DFT results

Al3BC3 (No. 194) / r2SCAN meta-GGA / magnetic moment per atom: 0.00 Bohr magnetons per atom
Ni2CsS2 (No. 139) / GGA-PBE / magnetic moment per atom: 0.00 Bohr magnetons per atom
BiLiO2 (No. 166) / r2SCAN+rVV10 / density ρ: 7.83 g cm⁻³ / decomposition energy (negative if stable): 191 meV atom⁻¹ / cohesive energy (E_coh): 3.91 eV per atom
GaInP2 on Ga2PAs at +0.9% strain, cation first / GGA-PBEsol / barrier layer strain (absolute value): 1.04 %